Calculated properties

formula & symmetry & method & result \\
\hline
intermetallic Ba$_{2}$CdBi$_{2}$ & Cmc2$_{1}$ & HSE06 & volume 40 Å³ per atom \\
RhCo4 & R-3m & PET-OMat-S (machine-learned potential) & shear modulus (Hill average) 102.8 GPa; Young's modulus (Hill average) 258.1 GPa; elastic constant C11 347.7 GPa; elastic constant C12 106.9 GPa; elastic constant C13 78.46 GPa; elastic constant C33 360.1 GPa \\
Zr$_{3}$NiIrPdAl$_{3}$ & P-6 & PBEsol & reflectance at 589 nm 61.42 %; refractive index at 589 nm 3.584; extinction coefficient at 589 nm 4.019; refractive index at 193 nm 1.363; extinction coefficient at 193 nm 2.086 \\
intermetallic HfCrAl$_{6}$ & P4/mmm & r2SCAN & density of states within about 0.4 eV of the Fermi level 0.315 states/eV per atom; spin polarisation near the Fermi level -23.05 %; largest spin moment on one atom 2.907 μB \\